Computed values

We ran r2SCAN on an O atom (bonded to 2 In and 1 Ga at 1.82 to 2.15 Å) in amorphous InGaZnO4 of low density (5.24 g/cm³) (defect-free, quenched sample 4) (remark: such values missed their lab check; a learned potential made the glass) and found that its ¹⁷O C_Q is 5.17 MHz and its η (EFG) is 0.58.